Calculated properties

BaPdSn3 in I4mm, neutral Sn vacancy (8-fold site), 25-atom cell, from the pure elements
functional: DFT-r2SCAN
defect formation energy: 1.41 eV

K2NaInSb2 in Cmce, neutral Sb vacancy (9-fold site), 24-atom cell
functional: r²SCAN+D3(BJ)
total magnetization of the cell: 1 μ_B
maximum local spin moment: 0.101 μ_B

V4Co4Si3Ge in P-43m
functional: WC
average electron effective mass: 0.36 m0

LaPdIn4(110) slab in Cmcm, orthorhombic, 8.8 Å thick film
functional: HISS
remark: doubtful: it includes the strain energy of another functional's geometry
surface energy σ: 1.01 J/m2

La3SnO3 in C2/m, monoclinic, Ga at the Sn position, 1-in-4 replacement
functional: DFT-r2SCAN
remark: doubtful: the average over energy may be far from the value at the Fermi level itself, and can even change the other way
average DOS within approximately ±0.4 eV of the Fermi level: 0.202 states/eV per atom

PbSn2S3 in P-1, neutral Sn vacancy (site 1 of 2), 36-atom cell, from the pure elements
functional: r²SCAN+rVV10+SOC
remark: doubtful: it includes the strain energy of another functional's geometry
defect formation energy: 2.30 eV

Ba2IrO4 in I4/mmm, (100) surface, 4.0 Å film
functional: DFT (LDA)
work function: 2.52 eV

Hf5TaRu6 in Immm, neutral Ru-on-Hf antisite (site 2 of 3), 24-atom cell
functional: MS0
average DOS within approximately ±0.4 eV of the Fermi level: 0.492 states/eV per atom

BaCuZnAl in R3m, rhombohedral, neutral Cu vacancy defect, supercell of 32 atoms
functional: DFT-PBEsol
average DOS within approximately ±0.4 eV of the Fermi level: 0.574 states/eV per atom

Hf6C3N2O in C2/m
functional: DFT-PBEsol
average DOS within approximately ±0.4 eV of the Fermi level: 0.235 states/eV per atom
G_Hill: 177.1 GPa
VRH-averaged elastic modulus E: 431.0 GPa
Hill-averaged Poisson ratio: 0.217
polycrystalline P-wave velocity: 6.045 km s⁻¹
polycrystalline transverse sound velocity: 3.634 km s⁻¹

CoPt2Ni, (100)-oriented slab, approximately 9 Å in thickness, {110}-oriented with respect to the parent tetragonal axes
functional: DFT-HSE06
work function: 4.80 eV

La2Cu2GeSn in P-6m2, (11-20) surface, 4.4 Å film
functional: r²SCAN+SOC
electron affinity: 3.39 eV

Ti6BP2 in P-62m, hexagonal, neutral Ti vacancy defect (12-fold site), supercell of 27 atoms
functional: TM
average DOS within approximately ±0.4 eV of the Fermi level: 0.659 states/eV per atom

Ti2Mo2Ru in I4/mmm, tetragonal
functional: r²SCAN+D3(BJ)-ATM
average DOS within approximately ±0.2 eV of the Fermi level: 0.470 states/eV per atom

Ti2SnN(11-20) slab in R3m, rhombohedral, 4.6 Å thick film
functional: PET-MAD-S 1.6 (machine-learned potential)
surface energy σ: 1.84 J/m2

BaAuZnGa2 in I-4m2, tetragonal
functional: PET-OMat-S (machine-learned potential)
bulk elastic modulus: 48 GPa